{"compound": "Pd₂InSi", "space_group": "Pmmn", "method": "r2SCAN", "reflection dip wavelength λ_dip [nm]": 630, "reflectance R(λ_dip) [%]": 52}